DFT results

CuPdRhHf (F4̄3m) | r2SCAN | hafnium 5d occupation number per atom 2.8 | DOS-weighted average of E − EF over occupied Hf 5d states -3.52 eV | rhodium 4d occupation number per atom 8.4 | DOS-weighted average of E − EF over occupied Rh 4d states -2.96 eV | palladium 4d occupation number per atom 9.2 | DOS-weighted average of E − EF over occupied Pd 4d states -4.22 eV
Pb2(HF2)F3 (Cmcm) | r²SCAN+rVV10 | lead 6s occupation number per atom 1.9 | occupied Pb 6s band center relative to the valence band maximum -4.62 eV | lead 6p occupation number per atom 0.7 | occupied Pb 6p band center relative to the valence band maximum -3.32 eV | hydrogen 1s occupation number per atom 0.3 | occupied H 1s band center relative to the valence band maximum -6.97 eV
MoO2Te (P-1) | r²SCAN+U | molybdenum 4d occupation number per atom 4.0 | DOS-weighted average of E − EF over occupied Mo 4d states -4.20 eV | oxygen 2p occupation number per atom 4.9 | DOS-weighted average of E − EF over occupied O 2p states -5.54 eV | tellurium 5s occupation number per atom 1.9 | DOS-weighted average of E − EF over occupied Te 5s states -11.25 eV
V₂TiAg₂Te₆ (C2/m) | r²SCAN+rVV10 | tellurium 5s occupation number per atom 1.8 | DOS-weighted average of E − EF over occupied Te 5s states -11.41 eV | tellurium 5p occupation number per atom 4.5 | DOS-weighted average of E − EF over occupied Te 5p states -3.02 eV
Au₂KRb₃As₂ (Pm) | r²SCAN+rVV10 | rubidium 4p occupation number per atom 6.0 | occupied Rb 4p band center relative to the valence band maximum -12.18 eV | potassium 3p occupation number per atom 6.0 | occupied K 3p band center relative to the valence band maximum -15.01 eV | gold 5d occupation number per atom 9.7 | occupied Au 5d band center relative to the valence band maximum -3.83 eV
AlAg₅ (P2/m) | r2SCAN | silver 4d occupation number per atom 9.8 | DOS-weighted average of E − EF over occupied Ag 4d states -5.05 eV | aluminum 3p occupation number per atom 2.6 | DOS-weighted average of E − EF over occupied Al 3p states -3.61 eV
AlCu₂ (I4/mmm) | r2SCAN | copper 3d occupation number per atom 9.7 | DOS-weighted average of E − EF over occupied Cu 3d states -3.73 eV | aluminum 3p occupation number per atom 2.7 | DOS-weighted average of E − EF over occupied Al 3p states -4.35 eV
Ga₂Zn₅Pt₄ (P2/m) | r2SCAN | platinum 5d occupation number per atom 9.2 | DOS-weighted average of E − EF over occupied Pt 5d states -3.90 eV | zinc 3d occupation number per atom 10 | DOS-weighted average of E − EF over occupied Zn 3d states -7.64 eV | gallium 4s occupation number per atom 1.2 | DOS-weighted average of E − EF over occupied Ga 4s states -7.10 eV
InRu₅Zr₄ (P4/mmm) | r2SCAN | indium 5p occupation number per atom 2.1 | DOS-weighted average of E − EF over occupied In 5p states -3.44 eV
Ba2Ag3Au4In (P-4m2) | r2SCAN | barium 5p occupation number per atom 6.0 | DOS-weighted average of E − EF over occupied Ba 5p states -13.91 eV | silver 4d occupation number per atom 9.9 | DOS-weighted average of E − EF over occupied Ag 4d states -4.68 eV | gold 5d occupation number per atom 9.8 | DOS-weighted average of E − EF over occupied Au 5d states -4.36 eV
Sn₂Ti₄C (I4/mmm) | r2SCAN | titanium 3d occupation number per atom 2.9 | DOS-weighted average of E − EF over occupied Ti 3d states -1.99 eV | tin 5s occupation number per atom 1.4 | DOS-weighted average of E − EF over occupied Sn 5s states -7.94 eV | tin 5p occupation number per atom 3.2 | DOS-weighted average of E − EF over occupied Sn 5p states -2.65 eV
RaCs₆Br₈ (R3̄) | r²SCAN+rVV10 | cesium 5p occupation number per atom 6.0 | occupied Cs 5p band center relative to the valence band maximum -6.59 eV | bromine 4p occupation number per atom 5.8 | occupied Br 4p band center relative to the valence band maximum -0.67 eV
BiKP₂S₇ (P2₁/c) | r²SCAN+rVV10 | potassium 3p occupation number per atom 6.0 | occupied K 3p band center relative to the valence band maximum -12.71 eV | bismuth 6s occupation number per atom 2.0 | occupied Bi 6s band center relative to the valence band maximum -9.53 eV | bismuth 6p occupation number per atom 2.1 | phosphorus 3p occupation number per atom 2.8
TlYSe₂O₈ (P3̄m1) | r2SCAN | thallium 6s occupation number per atom 2.0 | occupied Tl 6s band center relative to the valence band maximum -1.59 eV | thallium 6p occupation number per atom 0.4 | occupied Tl 6p band center relative to the valence band maximum -2.03 eV | yttrium 4d occupation number per atom 1.1 | occupied Y 4d band center relative to the valence band maximum -3.31 eV
Cu₂Sc₅Sb (I4/mcm) | r2SCAN | antimony 5p occupation number per atom 4.1 | DOS-weighted average of E − EF over occupied Sb 5p states -3.35 eV
CrMoW (I4mm) | r2SCAN | tungsten 5d occupation number per atom 4.9 | DOS-weighted average of E − EF over occupied W 5d states -3.00 eV | molybdenum 4d occupation number per atom 5.2 | DOS-weighted average of E − EF over occupied Mo 4d states -2.93 eV | chromium 3d occupation number per atom 5.1 | DOS-weighted average of E − EF over occupied Cr 3d states -2.29 eV